Q: What does HSE06 hybrid DFT give for BaHgS₂ (space group No. 26)?
A: The theoretical direct gap E_g^dir is 2.03 eV.

Task: estimate the r2SCAN+rVV10 result for DySF (space group No. 129).
Answer: volume 15.9 A^3/atom

Q: What does r2SCAN+rVV10 give for ordered Hg₀.₅Cd₀.₅As₂ (space group No. 7)?
A: The volume is 27.0 A^3/atom.

Task: estimate the r2SCAN meta-GGA result for the Sc₄HfN₅ (001) surface (space group No. 87).
Answer: E_vac − E_F 2.29 eV

Task: estimate the HSE06 hybrid DFT result for Ac₂AlVO₆ (space group No. 139).
Answer: theoretical band gap 2.65 eV

Q: What does r2SCAN meta-GGA give for Hf₅Sn₂N₄ (space group No. 187)?
A: The Wulff-averaged surface energy is 0.83 J m-2, the dominant facet family's share of the equilibrium crystal shape (ECS) area is 62 %, the degree of flatness of the equilibrium particle shape is 3.11, the elongation of the Wulff polyhedron is 1, the sphericity of the Wulff shape is 0.72 and the formation energy E_f of 5 nm NPs is -1.276 eV/atom.

Q: What does r2SCAN+rVV10 give for ordered Sb₂Se₁.₅S₁.₅ (space group No. 26)?
A: The magnetic moment is 0.00 Bohr magnetons per atom.

Q: What does r2SCAN meta-GGA give for the LiAc₂AgO₄ (211) surface (space group No. 123)?
A: The specific surface energy is 0.80 J m-2.

Task: estimate the RPBE result for the (100) surface of UZr3C4 (space group I4132).
Answer: N adsorption energy (RPBE) -0.71 eV

Task: estimate the r2SCAN meta-GGA result for Tl₄Pa₅O₁₅ (space group No. 123).
Answer: density 8.89 g/cm3, ΔE vs. competing phases 71 meV atom⁻¹, cohesive energy (E_coh) 6.41 eV/atom and density of states at the Fermi level 0.33 per eV per atom

Task: estimate the r2SCAN meta-GGA result for SrSnF₆ (space group No. 148).
Answer: hole effective mass in the lightest direction 18.75 m_0, abs(E_v↑ − E_v↓) 0.00 eV and energy separation to the next band at the valence band maximum 0.08 eV

Q: What does r2SCANh give for Zn₈Ta₇O₂₄(PO₄) (space group No. 6)?
A: The density is 6.52 g/cm3 and the ΔE vs. competing phases is 96 meV atom⁻¹.

Q: What does HSE06 hybrid DFT give for Rb₂Li₃CuSeS₂ (space group No. 12)?
A: The theoretical direct gap E_g^dir is 2.29 eV and the theoretical E_g (with SOC) is 2.26 eV.

Q: What does HSE06+D3 give for HgMo₂Te₄ (space group No. 164)?
A: The theoretical band gap is 0.96 eV.

Q: What does r2SCAN+rVV10 give for ordered Na₀.₅Li₀.₅CdAlF₆ (space group No. 150)?
A: The density is 4.17 g/cm3, the ΔE vs. competing phases is 9 meV atom⁻¹ and the cohesive energy (E_coh) is 4.59 eV/atom.

Task: estimate the r2SCAN meta-GGA result for MoCoSi (space group Pnma).
Answer: enthalpy of formation -0.41 eV/atom

Q: What does r2SCAN+rVV10 give for the GeSi₁₇C₁₈ (010) surface (space group No. 6)?
A: The E_vac − E_VBM (semilocal DFT) is 5.94 eV and the electron affinity (semilocal DFT) is 3.47 eV.

Task: estimate the the study of adsorption in BEEF-vdW (on RPBE's structures) result for the Ni₅GaAs (001) surface (space group No. 123) (slab: large).
Answer: Bayesian error estimate σ for the adsorption energy of hydrogen (BEEF-vdW) 0.08 eV, Bayesian error estimate σ for the adsorption energy of oxygen (BEEF-vdW) 0.18 eV and Bayesian error estimate (BEEF-vdW) for the difference in hydrogen and oxygen adsorption energies 0.21 eV

Task: estimate the r2SCAN+rVV10 result for TlTaF8 (space group P-1).
Answer: enthalpy of formation -2.87 eV/atom

Task: estimate the r2SCAN meta-GGA result for LaNb₃O₉ (space group No. 62).
Answer: enthalpy of formation -3.10 eV/atom

Q: What does r2SCAN meta-GGA give for Lu₄TaC₄ (space group No. 12) (remark: the magnetic order is undecided)?
A: The maximum magnetic moment on an individual atom is 0.04 Bohr magnetons, the magnetization is 0.07 T and the absolute DOS spin polarization at E_F is 53 %.

Q: What does r2SCAN+U give for Zn4Fe2O7 (space group P2/m)?
A: The rigidity modulus is 22 GPa and the Young modulus is 58 GPa.

Task: estimate the r2SCAN meta-GGA result for NbSbO₄ (space group No. 52).
Answer: magnetic moment 0.00 Bohr magnetons per atom

Q: What does HSE06 hybrid DFT give for chalcopyrite CuAlTe₂?
A: The enthalpy of formation is -0.51 eV/atom.